DFT results

According to HSE06 on r2SCAN geometries, GaAs (F-43m) at 6.25% Hf occupancy of the Ga site (1.4×10²¹ Hf atoms per cm³) (periodic array of neutral dopants, at the undoped r2SCAN lattice, no spin-orbit coupling) (remark: not checked against measurements) has a mean energy of the third-lowest minority-spin Hf d level in the conduction band (above the valence band edge) of 4.54 eV, a bottom of the third-lowest minority-spin Hf d level in the conduction band (above the valence band edge) of 4.52 eV, a top of the third-lowest minority-spin Hf d level in the conduction band (above the valence band edge) of 4.55 eV, a filling of the third-lowest minority-spin Hf d level in the conduction band of 0.0 % and a share on Hf of the third-lowest minority-spin Hf d level in the conduction band of 42 %.